Calculated properties

Formula, Symmetry, System, expt., Theory, Result
intermetallic TaNbV3, Cm, at 12 GPa, -, DFT (r2SCAN), lowest optical-branch frequency at the BZ center (negative for an imaginary mode) 139.0 cm^-1
cubic strontium titanate, -, "+2.25% shear, axes [110] and [001]", "unstrained SrTiO3 (Pm-3m): electronic permittivity = 6.1 (refractive index squared), refractive index = 2.49 (average index)", r²SCAN+D3(BJ)-ATM, lowest optical-branch frequency at the BZ center (negative for an imaginary mode) -86.47 cm^-1; average high-frequency dielectric constant 5.634; direction-averaged n(0) 2.374
Au2InGaSe4, I-4, -, -, DFT (r2SCAN), lowest optical-branch frequency at the BZ center (negative for an imaginary mode) -26.65 cm^-1
Zn5STe4, I-4, -, -, PET-MAD-S 1.6 (machine-learned potential), lowest optical-branch frequency at the BZ center (negative for an imaginary mode) 68.94 cm^-1